First-principles data

With DFT (r2SCAN), we obtain for SiGe (F-43m) at a substitutional In doping level of 3.7×10²⁰ cm⁻³ (Si-site dopant fraction x = 1.56%) (ordered alloy phase, neutral dopant superlattice, r2SCAN cell parameters of the undoped host, -43m symmetry at the dopant) (remark: not checked against measurements) a mean In nearest-neighbour bond length of 2.548 Å, an off-centre displacement of indium of 0.00 Å and a mean radius R1 of the replaced atom's first coordination shell in the dopant-free host of 2.402 Å.

Calculations on interstitial H in amorphous In-Zn oxide (In:Zn = 5:1) (174-atom sample no. 6) with hybrid DFT (HSE06) (remark: a learned potential made the glass; not checked against measurements; the RPA puts such levels lower in energy) yield a (+1/-1) transition level below the conduction band minimum (most stable site for each charge state, hydride only for charge -1) of -1.30 eV and an Ec − E(+1/-1), lowest-energy site for each charge state of -1.18 eV.

With optB88-vdW//rev-vdW-DF2, we obtain for the reaction Ti(Cp)* + H* → Ti* + CpH* on Al-terminated Al3Ti(110) (remark: this method puts whole depositions too far uphill) an energy change of the surface reaction, each species adsorbed on its own of 2.10 eV.

With RPBE//r²SCAN+rVV10, we obtain for the reaction Si2H6(g) → SiH3* + SiH3* (dissociative adsorption; SiH3 goes to the C atom and SiH3 to the Si atom) at an atom of a step's edge and a top atom bonded to it (bare Si and bare C) on otherwise H-covered 4H-SiC(000-1) with bilayer steps (2.62 nm² cell) (remark: not checked against measurements) an adsorption energy before reaction (negative if bound) of 0.30 eV and a reaction energy ΔE, separated reactants → product, at the most favorable site found of -1.82 eV.

With ωB97M-V//ωB97X-D3(BJ), we obtain for the gas-phase ion-pair formation e⁻ + SnMeI3 → SnMeI2⁺ + I⁻ + e⁻ (remark: not checked against measurements) a thermodynamic threshold energy at 0 K of 6.84 eV.

Calculations on a free-standing 0.68 nm thick (110) film of WSi2 (I4/mmm) (3 atomic layers, 300 K, current along [1-10]) with PBEsol on rescaled r²SCAN geometries (remark: not checked against measurements) yield a width-normalized ballistic conductance of 7.33 G₀/nm, a ballistic conductance per unit area of 0.835 ×10¹⁵ S/m², a ballistic conductance per unit area relative to bulk of 6.07 and a σ/σ_bulk (same constant τ) of 3.56.

Calculations on near-interfacial V_O in an amorphous ZrO2/Al2O3 bilayer, both layers amorphous (5.2 Å deep in the a-Al2O3 layer measured from interface 2, bonded to 3 Al) with DFT (r2SCAN) (remark: one site in one model; a lower structure may be missing; the same calculation in HSE06 missed its lab check) yield an Et − Ev (+2/0), a-ZrO2 of 3.06 eV.

Calculations on an adatom of oxygen on the (110)-oriented niobium surface (O areal density 1.6 nm⁻², minimum-energy site) with rev-vdW-DF2 yield a maximum host-atom displacement of 0.20 Å and a host-lattice distortion energy E_dist of 0.16 eV.